| compound | symmetry | system | experimental value | theory | remark | vacuum work function [eV] |
|---|---|---|---|---|---|---|
| CaIr2RhAl4 | R-3m | (10-10) surface, 4.9 Å film | - | PBEsol | - | 3.88 |
| tetragonal LaNi2BiAs (100) surface | P4/nmm | 8.8 Å film | - | LDA | doubtful: the cells may differ in a second way, such as a distortion that only some of them made, so their differences needn't come from the stated change | 4.14 |
| HfTi2Sb | - | (001) thin film, about 8 Å thick (on the ordered crystal's own axes) | - | PBEsol | - | 4.03 |
| hexagonal ScNi3Ga2 (10-10) surface | P6_3/mmc | 7.0 Å film | - | r2SCAN | - | 4.57 |
| Fe3PtPd2 | Pmmm | (110) surface, 8.7 Å film | - | HSE06 | - | 4.58 |
| orthorhombic HfTiAuN (001) surface | Cmcm | 4.3 Å film | - | r2SCAN | - | 3.82 |
| tetragonal Ni5AlSe2 | I4/mmm | atomically thin sheet, 2 layers | - | HSE06+D3(BJ) | - | 5.02 |
| Mg8Ag2In | Imm2 | (010) surface, 7.1 Å film | - | HISS | - | 3.59 |
| ScZr4Cu | P4/mmm | (110) surface, 8.9 Å film | - | PBEsol | - | 3.70 |
| Ta2Ru3IrAl2 | P4mm | (110) surface, 10.8 Å film | - | HISS | - | 4.80 |
| monoclinic NbCr2Se6 | C2/m | atomically thin sheet, 1 layer | - | vdW-DF2 | doubtful | 5.76 |
| V2Rh3 | Immm | (001) surface, 13.7 Å film | - | HSE06 | - | 3.88 |
| tetragonal TaMoO4 (110) surface | I4_1md | 7.3 Å film | - | MS0 | - | 5.05 |
| cubic molybdenum (001) surface | Pm-3n | 3.1 Å film | Mo (Im-3m): work function 4.4 eV (single crystal, (001) face) | LDA | - | 4.54 |
| potassium hexachlorotechnetate | - | (111) thin film, about 11 Å thick, with Ag for the outermost K | - | vdW-DF3-opt1 | - | 6.20 |
| Y5HfN6 | C2/m | (010) surface, 10.1 Å film | - | HSE06 | - | 2.73 |
| orthorhombic Pd6Al5 (001) surface | Immm | 19.3 Å film | - | v2-sregTM | - | 4.79 |
| orthorhombic Ta2W (110) surface | Cmcm | 9.4 Å film | - | r2SCAN+SOC | - | 3.75 |
| HfVS2Se2 | Cm | sheet, 2 layers | - | LDA | doubtful | 5.81 |
| monoclinic ScCr2Te4 (110) surface | C2/m | 11.3 Å film | - | HSE06 | - | 4.95 |
| Zr3AlN | - | (110) thin film, about 10 Å thick, with Ga for the outermost Al | - | r2SCAN | - | 3.25 |
| cubic CaAuAgIn (110) surface | F-43m | 4.9 Å film | - | SG4 | - | 3.01 |
| Ta2VC2 | - | (11-20) film, about 9 Å thick (on the ordered crystal's own axes), with Hf for the outermost Ta | - | HSE06 | - | 2.96 |
| Co2PtNiAl2 | P4mm | (110) surface, 3.9 Å film | - | PBEsol+SOC | doubtful | 4.86 |